DFT results

At the DFT-r2SCAN level, Ti8CrSb2 [Immm, no. 71] shows a minimum titanium–chromium bond distance d_min of 2.34 angstrom, a shortest Ti–Ti distance of 2.73 angstrom and a minimum titanium–antimony bond distance d_min of 2.88 angstrom.
According to DFT-r2SCAN, NiCu [Pmmn, no. 59] has a bare intraband plasma frequency ħω_p of 5.68 eV, a smallest principal value of unscreened ħω_p of 5.36 eV, a plasmonic quality factor −ε_1/ε_2 at 633 nm of 0.53, a solar absorptance of an opaque sample of 31 %, a luminous transmittance of a 10 nm thick film of 24 % and a mean imaginary dielectric constant ε₂ due to interband transitions at wavelengths of 800 to 2500 nm of 38.
At the r²SCAN+rVV10 level, AgPSe3 [P21/c] shows a mean Bader atomic volume of silver of 19.4 Å^3, a mean Bader atomic volume of phosphorus of 14.8 Å^3 and a mean Bader atomic volume of selenium of 27.7 Å^3.
At the r²SCAN+U level, Sr2InNpO6 [P21/c] shows an atomic volume of 14.6 Å³/atom.
At the DFT-r2SCAN level, CaInSn2 [P4/mmm, no. 123] (remark: metallic, and in good metals electrons carry most of the heat) shows a B/G ratio of 3.11, a v_l of 3.31 km s⁻¹, a shear sound velocity of 1.57 km s⁻¹, an average sound velocity of 1.77 km s⁻¹, a Debye temp. of 177 K and a minimum lattice thermal conductivity of 0.41 W/mK.
At the DFT-r2SCAN level, ZrPt6Ga [P4/mmm, no. 123] shows an elastic shear modulus of 83.1 GPa, a Young's modulus E of 223 GPa, a Poisson ratio (ν) of 0.34, a density of 17.7 g/cm3, a bulk modulus B of 237 GPa and a universal anisotropy factor A_U of 0.33.
At the r²SCAN+rVV10 level, Rb3Ce3YS8 [R-3m, no. 166] shows a minimum yttrium–sulfur bond distance d_min of 2.76 angstrom, a minimum cerium–sulfur bond distance d_min of 2.81 angstrom and a minimum rubidium–sulfur bond distance d_min of 3.33 angstrom.
According to r²SCAN+rVV10, RbAuInCl6 [C2, no. 5] has a CBM effective mass of 15.00 m_e.
At the DFT-r2SCAN level, La2Pd6B [R-3m, no. 166] shows a La 5d orbital occupancy per atom of 2.0, a lanthanum 5d band centre (filled states only, Fermi level at zero) of -3.61 eV, a La 4f orbital occupancy per atom of 0.2, a lanthanum 4f band centre (filled states only, Fermi level at zero) of -3.16 eV, a Pd 4d orbital occupancy per atom of 9.2 and a palladium 4d band centre (filled states only, Fermi level at zero) of -3.66 eV.
At the DFT-r2SCAN level, thallium zinc phosphate (TlZnPO4) [P21, no. 4] shows an elastic stiffness C46 of 2.4 GPa.
At the r²SCAN+U level, Mn2Si2O7 [C2/m, no. 12] shows a Mn 3d orbital occupancy per atom of 4.9, a Mn 3d-band center vs. VBM (occupied states) of -2.95 eV, a Si 3p orbital occupancy per atom of 0.9, a Si 3p-band center vs. VBM (occupied states) of -4.54 eV, an O 2p orbital occupancy per atom of 5.1 and an O 2p-band center vs. VBM (occupied states) of -2.88 eV.
According to DFT-r2SCAN, Sc7Rh3 [P63mc, no. 186] has an average QTAIM charge of Sc of 1.20 e and an average QTAIM charge of Rh of -2.81 e.